DFT results

Within RPBE, an isolated Cu adatom on Cu(100) with 0.25 ML Cl (remark: not checked against measurements; the added element's arrangement is assumed) is found to have a hopping diffusion barrier in the easiest direction of 0.350 eV.
the reaction CHC* → C2* + H* on Ru(0001) was studied in rev-vdW-DF2 (remark: not checked against measurements), where its reaction energy (each species adsorbed separately) equals 0.48 eV.
gaseous Mn(hfac)2 (hfac: hexafluoroacetylacetonato) was studied in PBE0-D3(BJ), where its Mn-O distance (centre to ligand) equals 2.030 Å, its intrinsic atomic orbital charge on the central Mn equals 1.44 e and its Bader charge on the central Mn equals 1.56 e.
TaN (P-6m2) (WC prototype, fully relaxed shear in the (10-11)[-12-10] slip system) was studied in DFT-r2SCAN, where its volume change (at 1.4% shear strain) equals 0.0 %, its volume change (at 3.5% shear strain) equals 0.1 %, its volume change (at 7% shear strain) equals 0.3 %, its volume change (at 10.5% shear strain) equals 0.7 %, its volume change (at 14% shear strain) equals 1.3 % and its volume change (at 17.5% shear strain) equals 2.2 %.
Within HSE06 (partly with r2SCAN force constants) + T-matrix and Boltzmann transport, a P-on-O substitution (P_O) in monoclinic HfO2 (P21/c) (O_3c site, defect charge +5, P relaxed to an interstitial-like position next to the vacated site, n_def = 1×10²⁰ cm⁻³, without scattering by free carriers, averaged over x, y and z) (remark: the same calculation in r2SCAN missed its lab check on dopants that give free carriers; the host's anharmonic force constants fit less well than usual) is found to have a lattice thermal conductivity at 300 K (with only the defect's mass change) of 12.9 W/(m K).
Within r2SCAN with spin–orbit coupling + Boltzmann transport with a constant mean free path, Nb5Sb4 (I4/m) (after r2SCAN structural relaxation) (remark: not checked against measurements) is found to have a transverse orbital magnetoresistance Δρ/ρ (averaged over three axes, with field times mean free path at 100 T nm) of 3.2 %, a transverse orbital magnetoresistance Δρ/ρ (averaged over three axes, with field times mean free path at 1000 T nm) of 91 %, a longitudinal orbital magnetoresistance Δρ/ρ (averaged over three axes, with field times mean free path at 100 T nm) of 2.6 % and a longitudinal orbital magnetoresistance Δρ/ρ (averaged over three axes, with field times mean free path at 1000 T nm) of 58 %.
Within DFT-HSE06, C on O's site in HfZrO4 (Pc) (polar orthorhombic phase, Hf and Zr in alternate (001) planes, charge +1, spin 1/2, on the O site with 2 Hf and 2 Zr at a mean 2.19 Å, about C1 symmetry, nucleus: O with 2 Hf at 2.13 to 2.23 Å and 2 Zr at 2.15 to 2.24 Å, 2.79 Å from the atom with the most spin) (remark: this charge is never the stable one) is found to have an isotropic ¹⁷O hyperfine coupling a of -8.10 MHz, an axial ¹⁷O hyperfine coupling b (A∥ = a + 2b) of -2.89 MHz, a quadrupole coupling eQVzz/h of ¹⁷O of -1.14 MHz, a field-gradient asymmetry η of 0.73, a net spin on the atom (in its Voronoi cell) of 0.019 electrons and a net s spin on the atom (in its PAW sphere) of 0.001 electrons.
Within HSE06 ΔSCF on r2SCAN geometries, a C-on-O substitution complexed with a C-on-O substitution (C_O–C_O) in bixbyite In2O3 (charge +2, atom: O with 4 In at 2.10 to 2.28 Å, 3.3 Å from the defect) (remark: such values missed their lab check) is found to have a core-level O 1s binding-energy shift (relative to the perfect crystal) of 1.11 eV.
Within HSE06 ΔSCF, the mean line of the regular O atoms inside the amorphous Al2O3 in a stack of amorphous Al2O3 on β-Ga2O3(-201) (remark: one small model of the interface; the glass has partly ordered; includes this model's interface dipole) is found to have a core-level O 1s binding energy (from the valence band maximum of β-Ga2O3, calibrated to one measured line) of 527.76 eV.
the gas-phase reaction Ru(acac)2 + H2O → Ru(OH)(acac) + Hacac (acac: acetylacetonato) was studied in PBE0-D3(BJ) (remark: not checked against measurements; a ground state's spin is unsure; a structure keeps a stray imaginary mode), where its reaction enthalpy at 298 K equals 156.6 kJ/mol and its reaction entropy at 298 K and 1 bar equals 77 J/(mol K).
Within r2SCAN+rVV10, R3c-LiNbO3, 180° wall on (11-20) (Y DW, biaxial strain ⊥ P_s: +2%) is found to have a mean bond length of Li (inside a domain) of 2.173 Å, a mean bond length of Nb (inside a domain) of 2.009 Å, a mean bond length of Li (at the wall) of 2.185 Å, a mean bond length of Nb (at the wall) of 1.999 Å, a mean bond length of Li (at the moving wall's transition state) of 2.166 Å and a mean bond length of Nb (at the moving wall's transition state) of 2.000 Å.
Within ωB97M-V//ωB97X-D3(BJ), the appearance of F⁺ from gaseous RhF(OH) under electron impact (co-products: Rh(OH) + 2 e⁻) (remark: not checked against measurements) is found to have a thermochemical threshold energy at 0 K of 21.74 eV.
Within r2SCAN+rVV10//rev-vdW-DF2, atomic C adsorbed on Ni-terminated δ-Ni2Si(100) (axes b < a < c) (surface cell area 1.05 nm²) (remark: not checked against measurements) is found to have a mean formation energy per adsorbate (1.0 per nm², against CH4(g) and H2(g)) of 2.55 eV.
SiMe3F adsorbed on Si(111), with one H on each top Si atom (molecular adsorption, coverage 0.87 nm⁻²) was studied in r2SCAN+rVV10 in VASP (remark: not checked against measurements), where its adsorption energy (negative if bound) equals -0.26 eV.
the aqueous speciation reaction [NbO(OH)3(H2O)2] + H3PO4 = [NbO(H2PO4)(OH)2(H2O)2] + H2O (ligand, in any protonation state: phosphate) was studied in ωB97M-V/SMD//B3LYP-D4 with 12 explicit outer waters plus a DLPNO-CCSD(T) correction found without them (remark: not checked against measurements, and ωB97M-V/SMD's mean absolute error on binding constants is 1.8 log units), where its log10 of the equilibrium constant at 25 °C equals 5.3.
Within HSE06 on r2SCAN+rVV10 geometries, ZrO2:Er (Pca2₁, 6.25% cation-site substitution, 1.56% of O sites vacant for charge balance) (stress-free, single Zr30Er2O63 special quasirandom structure, lowest-barrier path found without constraints for polarization reversal in 32 formula units) (remark: not checked against measurements) is found to have a switching barrier of 27.5 meV per formula unit.
A freestanding (100) thin film (t = 1.94 nm) of RuAl (Pm-3m) (13 atomic planes thick, aluminum outermost on each side) was studied in PBEsol on rescaled r2SCAN geometries, where its density of states at the Fermi level equals 0.652 states/(eV atom).
Within RPBE//rev-vdW-DF2, CHCCH adsorbed on Si-terminated IrSi(011) (axes b < a < c) (remark: the same calculation in rev-vdW-DF2 missed its lab check) is found to have a formation energy (against CH4(g) and H2(g)) of 5.11 eV.
A P-on-O substitution (P_O) in rutile (TiO2) (dopant-favourable growth limit, (Δμ_P, Δμ_O) = (-0.02, -3.67) eV with respect to the elements) was studied in r2SCAN with HSE06 band edges (remark: not checked against measurements), where its formation energy with Fermi level at valence band top (charge +5) equals -12.57 eV, its formation energy with Fermi level at valence band top (charge +1) equals 0.64 eV, its formation energy with Fermi level at valence band top (charge 0) equals 3.60 eV and its formation energy with Fermi level at valence band top (charge -1) equals 5.96 eV.
cyclo[CCCHCHCH] on Ru/Si-terminated CsCl-type RuSi(110) was studied in rev-vdW-DF2, where its shortest bond from adsorbate C to surface Si equals 1.91 Å, its shortest bond from adsorbate C to surface Ru equals 2.25 Å, its longest C-C bond length within the adsorbate equals 1.50 Å and its C-H bond length within the adsorbate equals 1.09 Å.
Within PBEsol ΔSCF on r2SCAN+rVV10 geometries, a C atom (in C12H14Hf; bonded to 3 H and C; one of 2 alike) of the adsorbed product of the step O-H* + O-Hf(MeCp)2(OMe)* → (O)2Hf(MeCp)2* + MeOH (earlier: Hf(MeCp)2Me(OMe) binds at O-H and loses Me as CH4) on amorphous SiO2 with 4.1 OH per nm² (coverage 0.69 per nm²) (remark: its lab check passed, but had no case like this; one small patch, and a learned potential made the glass; the surface is metastable, as it has a lower form; the product may have lower forms) is found to have a core-level C 1s binding energy (from the vacuum level of the adsorbate-free surface, calibrated to one measured line) of 290.60 eV.
the gas-phase dissociative electron attachment e⁻ + AlH2(nPr) → AlH2⁻ + nPr was studied in r2SCAN-D4//ωB97X-D3(BJ) (remark: not checked against measurements), where its thermochemical threshold energy at 0 K equals 2.04 eV.
Within B2GP-PLYP-D3(BJ)//ωB97X-D3(BJ), the appearance of Br⁺ from gaseous NCl2Br under electron impact (co-products: NCl2 + 2 e⁻) (remark: not checked against measurements) is found to have a thermochemical threshold energy at 0 K of 12.67 eV.
Within rev-vdW-DF2//r2SCAN+rVV10, initially clean NiAl(110) after adsorption of 8.7 S atoms per nm² (0.92 nm² surface cell) (remark: a rebuilt layer, which a real surface needn't reach; r2SCAN+rVV10 missed its lab check on level shifts) is found to have a work function of 5.57 eV and a change in work function from the unmodified surface of 0.69 eV.
the aqueous oxidation of the Si-Si bond of Si(SiH3)F2-SiH3 (a cluster model of silicon) by peracetic acid with HF (extra explicit H2O: 3, etchant: 1 M and preassociated, oxidation: multistep) was studied in ωB97M-V/SMD//B3LYP-D4 (remark: this method missed its lab check; the change with temperature is unreliable), where its Gibbs energy barrier at 80 °C (largest rise from the reactants or any minimum reached first) equals 68.5 kJ/mol and its log10 of the Eyring rate per bond in s⁻¹ (80 °C, 1 mol/L of preassociated etchant) equals 2.7.
Within scalar-relativistic CCSD(T), an isolated neutral Co–Tc atom pair (most stable electronic state found within the spin-unrestricted approach) (remark: less sure, as one determinant describes the pair poorly; unlike r2SCAN's) is found to have a net number of unpaired spins (1.5 Å apart) of 0.00.
Within rev-vdW-DF2, the reaction MoO(PhEt)* → Mo(PhEt)* + O* on Mo(110) (PhEt: ethylbenzene) (remark: the saddle has no imaginary mode on a rigid slab) is found to have a Mo-O distance in the transition state (breaking bond) of 3.22 Å, a net Bader charge on the adsorbate in the transition state of -1.75 e and a zero-point correction to the forward barrier of 0.00 eV.
Within HSE06-D3(BJ)//r2SCAN+rVV10, the reaction O-H* + HfI4 → O-HfI3* + HI (first ligand exchange) on α-Al2O3(0001), hydroxylated, 15.3 bridging OH groups/nm² (1.37 nm² surface cell) (remark: r2SCAN+rVV10 missed its lab check on barriers; a lower path may exist; a more strongly bound state lies off this path) is found to have an activation barrier (from the adsorbed state) of 1.27 eV.
An O atom (bonded to 2 In and 2 Ga; to 2 In and 1 Ga without the defect; 3.47 Å from the defect) at interstitial H (charge -1; as a hydroxyl; nearest metals Ga at 2.3 Å, Ga at 2.6 Å, Ga at 2.7 Å, In at 2.8 Å and Ga at 3.1 Å) in indium gallium oxide (amorphous, 1 In per 2 Ga) was studied in LAK on r2SCAN geometries (remark: such values missed their lab check; a learned potential made the glass; metals trap two of the electrons, and in HSE06 such forms are almost never as stable as charge +1; includes a lasting rearrangement of the glass), where its quadrupole coupling C_Q of ¹⁷O equals -2.41 MHz.
Within r2SCAN with HSE06 band edges, a Hf-on-Ge substitution (Hf_Ge) in rutile GeO2 (P42/mnm) (using elemental reference phases for the atomic chemical potentials) (remark: not checked against measurements) is found to have a formation energy with Fermi level in mid gap of -4.67 eV and a most stable charge with Fermi level in mid gap of 0.00 e.
C15 LuRh2 (Fd-3m) (r2SCAN structure) was studied in r2SCAN with spin–orbit coupling + Boltzmann transport with a constant relaxation time (remark: the same calculation in r2SCAN missed its lab check on Hall coefficients for a constant mean free path), where its ordinary weak-field Hall coefficient at 295 K (negative if electron-like) equals 0.006 ×10⁻¹⁰ m³/C.
Within DFT-r2SCAN, slip by 1/2[1-11] on (110) in Sn (I41/amd) is found to have a slip vector length of 4.456 Å.